Simulation summary

At the DFT (PBEsol) level, Cl$_6$CsIrNaRb (F-43m, cubic) (remark: doubtful: the cell and its end members may not have kept one structure) shows an energy of mixing from Rb2NaIrCl6 and Cs2NaIrCl6 in the Fm-3m structure of 0.777 meV/atom.